Simulation summary

Task: estimate the HISS result for hydrogen in an interstitial position in baddeleyite-type hafnium oxide (net spin 0 μB at charge +1 and 1 μB at charge 0, in a metastable form at charge 0) (remark: one charge is never the lowest (negative U); from an extrapolated curve; such values missed their lab check).
Answer: lattice relaxation energy in charge state 0, starting from the relaxed structure of charge state +1 0.91 eV and electron–phonon coupling strength (Huang–Rhys factor) in charge state 0, from the geometry of charge state +1 23